With BEEF-vdW, we obtain for tetragonal intermetallic BaPtPb3 (I4mm, #107) (remark: doubtful) a N(E) within ~0.2 eV of EF of 0.421 states/eV per atom.

With HSE06, we obtain for rhombohedral AlGa4NP4 (R3m, #160) (-3% biaxial strain in the (0001) plane) a strain perpendicular to the (0001) plane of 1.411 %.

With PBEsol, we obtain for monoclinic Mg3Al2SiO8 (Cm, #8) (+0.5% biaxial strain in the (010) plane) a theoretical energy band gap of 3.42 eV.

Calculations on tetragonal ordered In0.5Ga0.5P0.25Sb0.75 (P4mm, #99) with PBEsol yield a N(E) within ~0.2 eV of EF of 0.526 states/eV per atom.

Calculations on tetragonal PICl6 (P-421m, #113) (at 4 GPa) with rev-vdW-DF2 yield a median ħω of optical transitions of 6.473 eV.

Calculations on tetragonal intermetallic V5RhGa2 (P-4m2, #115) with PBEsol yield a formation energy per atom of -0.37 eV atom⁻¹.

Calculations on Hg3Zn4Te7 (Cm) with PBEsol yield a formation energy per atom of -0.28 eV atom⁻¹.

With LDA, we obtain for Ca3RhO6 (Fm-3m) (remark: doubtful: it includes the strain energy of another functional's geometry) a formation energy per atom of -2.36 eV atom⁻¹.

With r²SCAN, we obtain for monoclinic indium copper tin antimonide (In2Cu3SnSb3) (Cm, #8) (+1.5% uniaxial strain along [010]) (remark: doubtful) a N(E) within ~0.2 eV of EF of 0.433 states/eV per atom.

With LDA, we obtain for tetragonal scandium rhenium platinum silicide (Sc2RePt3Si4) (P-4m2, #115) a mean atomic volume of 15.9 Å^3/atom.

Calculations on face-centered cubic nickel (+0.5% biaxial strain in the (110) plane) with OFR2 yield a N(E) within ~0.2 eV of EF of 1.486 states/eV per atom, a ⟨vF⟩ of 3.026 10⁵ m/s, a spin polarisation near the Fermi level of -78.28 %, a maximum local spin moment of 0.681 Bohr magnetons, an energy difference ΔE with respect to the unstrained lattice of 0.597 meV per atom and an average in-plane stress (tensile positive) of 2.141 GPa. Measurements on unstrained Ni (fcc, Fm-3m) find an ordered moment of 0.6 μB (for Ni, 0 K, neutron diffraction).

Calculations on trigonal ordered Mo0.5W0.5S1.75Te0.25 (P3m1, #156) with OFR2 yield a theoretical energy band gap of 0.41 eV.

Calculations on rhombohedral lutetium tantalum oxide (Lu6TaO12) (R-3, #148) (-1% biaxial strain in the (0001) plane) with PBEsol yield a N(E) within ~0.4 eV of EF of 0.459 states/eV per atom, an energy difference ΔE with respect to the unstrained lattice of 2.978 meV per atom and an average in-plane stress (tensile positive) of -3.512 GPa.

With r²SCAN, we obtain for orthorhombic lithium ozonide (Imm2, #44) a maximum first-shell bond length around lithium of 2.224 Å.

Calculations on trigonal lanthanum yttrium lutetium oxide (La2Y3LuO9) (P3m1, #156) (-0.8% biaxial strain in the (10-10) plane) with HSE06 yield a cell parameter along the c axis of 17.66 Å, a theoretical density of 6.712 g/cc, an average distance from each atom to its closest neighbor of 2.303 Å, a minimum first-shell coordination distance d_min of O of 2.214 Å, a maximum first-shell bond length around oxygen of 3.175 Å and a strain perpendicular to the (10-10) plane of 1.165 %.

Calculations on monoclinic C6H5AsO3 (P21/m, #11) (at 1 GPa) with vdW-DF3-opt1 (remark: doubtful) yield a direction-averaged hole mass mh (harmonic mean) of 2.916 m_e.